Calculations on Li7VAs4 [C2/c] with r2SCAN yield an average Bader volume per Li atom of 3.8 Å³, an average Bader volume per V atom of 12.1 Å³ and an average Bader volume per As atom of 43.8 Å³.
With r2SCAN, we obtain for HfZr3C3N [R3m] a bare intraband plasma frequency ħω_p of 4.47 eV, a smallest principal value of unscreened ħω_p of 3.41 eV, a position of the lowest plasmon resonance of 16.32 eV, an absorptance averaged over the solar spectrum in the opaque limit of 56 %, a daylight transmittance of a 10 nm film of 40 % and a hyperbolic window width of 0.00 eV.
Calculations on Rb3K2PuO6 [C2/m] with r2SCAN yield a hole eff. mass (12° from [101]) of 4.3 m₀, a hole effective mass along [010] of 9.0 m₀ and a hole eff. mass (12° from [10−1]) of 9.2 m₀.
With r2SCAN, we obtain for GdCuO2 [R-3m] a magnitude of e²qQ/h at the Cu site of 48.3 MHz, a highest nuclear quadrupole resonance frequency of copper of 24.1 MHz, a Vzz(O) of 4.65 ×10²¹ V/m², an O-site field-gradient asymmetry parameter of 0.00, a magnitude of e²qQ/h at the O site of 2.88 MHz and a highest nuclear quadrupole resonance frequency of oxygen of 0.863 MHz.
With HSE06, we obtain for K2NaGaBr4 [P2/m] a theoretical energy gap of 4.1 eV.
With r2SCAN, we obtain for ZrNiB4 [Cmmm] a number of electrons in occupied 4d states per Zr atom of 2.9, a centre of gravity of the occupied Zr 4d states with respect to the Fermi energy of -4.12 eV, a number of electrons in occupied 3d states per Ni atom of 8.7, a centre of gravity of the occupied Ni 3d states with respect to the Fermi energy of -2.99 eV, a number of electrons in occupied 2p states per B atom of 2.6 and a centre of gravity of the occupied B 2p states with respect to the Fermi energy of -5.36 eV.
With r2SCAN, we obtain for Fe7Ni2 [P-3m1] a density of electronic states at εF of 0.58 per eV per atom.
With r²SCAN+U shifted to the HSE06 gap, we obtain for ZnCrSi4O10 [P4/ncc] a long-wavelength index of refraction of 1.65, a high-frequency relative permittivity of 2.71, an optical constant n at 589 nm of 1.66, a zero-frequency electronic birefringence Δn(0) of 0.003, a birefringence (λ = 589 nm) of 0.002 and an Abbe number of 58.
Calculations on shandite Co3InSnS2 with r2SCAN yield a magnitude of e²qQ/h at the S site of 6.41 MHz and a highest nuclear quadrupole resonance frequency of sulfur of 3.20 MHz.
Calculations on PdCu6 [R-3m] with r2SCAN yield a perceptual lightness L* of 85, a color coordinate a* of 0.00, a CIELAB b* of 5 and a CIE 1976 a,b chroma of 5.
With r2SCAN, we obtain for Ba4SmRu3O12 [Cm] (remark: 4f levels left out) a theoretical energy gap of 0.3 eV.
Calculations on CsScMo2O8 [P-3m1] with GW (G0W0 from r²SCAN) yield a theoretical minimum direct energy gap of 6.42 eV, a quasiparticle renormalization factor Z at the VBM of 0.75, a quasiparticle renormalization factor Z at the CBM of 0.79, a theoretical electronic band gap Eg with SOC included of 6.40 eV and a theoretical minimum direct band gap with spin-orbit coupling of 6.41 eV.
With r2SCAN, we obtain for ScCoGa2 [Cmcm] an imaginary dielectric function ε2 (interband only) at 0.5 eV of 55, an imaginary dielectric function ε2 (interband only) at 0.75 eV of 38, an imaginary dielectric function ε2 (interband only) at 1 eV of 20, an imaginary dielectric function ε2 (interband only) at 1.25 eV of 15, an imaginary dielectric function ε2 (interband only) at 1.5 eV of 21 and an imaginary dielectric function ε2 (interband only) at 2 eV of 18.
With r2SCAN, we obtain for CaLaZn4 [Immm] a perceptual lightness L* of 83, a color coordinate a* of 3, a CIELAB b* of 4 and a CIE 1976 a,b chroma of 5.
Calculations on SrSnO3 [R-3] with r2SCAN yield a mean Bader charge on strontium atoms of 1.62 e, a mean Bader charge on tin atoms of 2.51 e and a mean Bader charge on oxygen atoms of -1.38 e.
With r²SCAN shifted to the HSE06 gap, we obtain for Na2CeCu2S4 [C2/m] a long-wavelength index of refraction of 2.61, a high-frequency relative permittivity of 6.80, an optical constant n at 589 nm of 3.08, a zero-frequency electronic birefringence Δn(0) of 0.505, a birefringence (λ = 589 nm) of 0.894 and a photon energy at which the direct absorption coefficient reaches 1 μm⁻¹ of 1.46 eV.